Calculated properties

At the DFT-r2SCAN level, orthorhombic Zr4Ta2NiGe2 (space group Amm2) shows a calculated band-gap energy of 0.00 eV.
At the HSE12s level, monoclinic Ta2Nb3Fe (space group Cm) shows a calculated band-gap energy of 0.00 eV.
According to HISS, the (001) surface of orthorhombic Ga2GeO5 (space group Cmcm) (film thickness 14.4 Å) has a calculated band-gap energy of 5.30 eV.
At the EV93 level, the (100) surface of orthorhombic SrO2 (space group Cmcm) (film thickness 10.3 Å) shows a calculated band-gap energy of 1.92 eV.
At the DFT-HSE06 level, tetragonal BaRuIrGe2 (space group I-4m2) shows a calculated band-gap energy of 0.00 eV.
According to DFT-r2SCAN, a slab cut parallel to the (001) plane of Ti2Co7 (around 12 angstroms thick, outermost cobalt swapped out for copper) (remark: doubtful) has a calculated band-gap energy of 0.00 eV.
At the DFT-HSE06 level, a (110) film of Hf5In3 (about 11 Å thick ({100} on the underlying cubic axes), with Ga for the outermost In) shows a calculated band-gap energy of 0.00 eV.
At the HSE12 level, the (0001) surface of rhombohedral Bi2S3 (space group R-3c) (film thickness 12.4 Å) shows a calculated band-gap energy of 2.15 eV. As measured, bulk Bi2S3 (orthorhombic, Pnma) has a band gap of 1.3 eV.
At the mBEEF level, the (100) surface of orthorhombic RbAuS2 (space group Cmcm) (film thickness 14.2 Å) shows a calculated band-gap energy of 0.84 eV.
According to DFT-HSE06, the (100) surface of triclinic CuNb2O6 (space group P-1) (film thickness 14.6 Å) (remark: not the ground state) has a calculated band-gap energy of 3.24 eV. Measurements on bulk CuNb2O6 (phase not stated) find a band gap of 1.9 eV.
At the DFT-PBEsol level, a nanosheet of Sn5GeS6 shows a calculated band-gap energy of 1.32 eV.
According to DFT-HSE06, the (110) surface of monoclinic KHfO3 (space group C2/c) (film thickness 7.7 Å) has a calculated band-gap energy of 4.35 eV.